DFT results

| Crystal | Symmetry | Functional | Computed onset–gap separation (E_onset − E_gap) [eV] | Direct absorption edge (α = 10 μm⁻¹) [eV] | Coefficient of direct absorption for 589 nm light [per μm] | Limiting efficiency of a 0.5-micrometre-thick solar cell based on the direct absorption spectrum [%] |
|---|---|---|---|---|---|---|
| GaSiTe3 | C2/m | r2SCAN+rVV10 shifted to the HSE06 gap | 0.82 | 1.97 | 11 | 11.4 |
| CaMgTe2 | Pmmn | r2SCAN+rVV10 shifted to the HSE06 gap | 0.98 | 3.55 | 0.00 | 2.1 |